First-principles data

rhombohedral aluminum carbide, P_{C} center, Wyckoff 3a (0, 0, 0), at the chemical potential limit that most favors the defect
functional: r²SCAN with HSE06 band edges
formation energy ΔEf with the Fermi level at the center of the bandgap: 0.92 eV

aluminum nitride in P4₂/mnm, tetragonal, Cr_{Al} center, defect formation energy minimized over growth conditions
functional: r²SCAN with HSE06 band edges
formation energy ΔEf with the Fermi level at the center of the bandgap: 1.58 eV

strontium gallium tantalate in I4/m, tetragonal, v_{O} center, 4e site at (0, 0, 0.25), most favorable growth conditions for the defect
functional: r²SCAN with HSE06 band edges
remark: further charges may be stable
formation energy ΔEf with the Fermi level at the center of the bandgap: 0.87 eV

baddeleyite-type tantalum oxynitride, Taᵢ center, defect formation energy minimized over growth conditions
functional: r²SCAN with HSE06 band edges
remark: further charges may be stable
formation energy ΔEf with the Fermi level at the center of the bandgap: 2.79 eV

Cu₂CdGeTeS₃ in Cm, monoclinic, Fe_{Cu} center, defect formation energy minimized over growth conditions
functional: r²SCAN with HSE06 band edges
formation energy ΔEf with the Fermi level at the center of the bandgap: 0.55 eV

PdGeSeS₂ in C2/m, monoclinic, Ni_{Pd} center, defect formation energy minimized over growth conditions
functional: r²SCAN+rVV10 with HSE06 band edges
formation energy ΔEf with the Fermi level at the center of the bandgap: 0.34 eV

zincblende boron phosphide, B_{P} center, defect formation energy minimized over growth conditions
functional: r²SCAN with HSE06 band edges
remark: further charges may be stable
formation energy ΔEf with the Fermi level at the center of the bandgap: 2.66 eV

Cu2CdSnTe3S in Cm, interstitial H, in the growth that favours it most
functional: r²SCAN+rVV10 with HSE06 band edges
remark: further charges may be stable
formation energy ΔEf with the Fermi level at the center of the bandgap: 1.52 eV